Crystal & System & Theory & Remark & Result \\
\hline
Ti₃AlC(001)/a-HfO₂/Ti₃AlC(001) MIM structure & model's 3 Ti atoms bonded to three Al, two O and one C in the electrode in a stack & PBEsol on r²SCAN geometries & atoms' shifts narrowly missed their lab check; one small model of the interface; the stack's own moments are left out & mean initial-state Ti 2p binding-energy shift (relative to the mean line inside the electrode) 0.83 eV; lowest initial-state Ti 2p binding-energy shift (relative to the mean line inside the electrode) 0.74 eV; highest initial-state Ti 2p binding-energy shift (relative to the mean line inside the electrode) 0.90 eV \\
H at an interstitial site in a-InGaZnO₄ & S8 (168-atom structural model) & DD-PBE0 + transition-state theory with r²SCAN prefactors & a learned potential made the glass; the activation energy is too high, to judge by measurements; corrected for the glass's own relaxation & activation energy of the defect's diffusivity (charge +1, 100 to 400 °C) 1.31 eV; log10 of the diffusivity's Arrhenius prefactor in cm²/s (charge +1, 100 to 400 °C) -1.9 \\
substitutional Al on the Ti site in the TiN(111)/m-HfO₂(001)/TiN(111) metal–insulator–metal stack & 6.3×10¹³ cm⁻² in the electrode's outermost atomic plane at interface 1, on a site with bonds to 1 Hf, 3 N and 1 O & LAK & one site in one model & Bader charge of the Al atom 1.21 e \\
Hf₀.₅Zr₀.₅O₂ (polar orthorhombic Pca2₁) doped with Mg on 3.12% of the cation sublattice and charge-balanced by vacancies on 1.56% of O sites & (111) growth plane, +3% biaxial strain, disorder represented by a single quasi-random Zr₁₆Hf₁₅MgO₆₃ supercell & GGA-PBEsol & not checked against measurements & lattice constant a 5.303 Å; lattice constant b 5.100 Å; lattice constant c 5.108 Å \\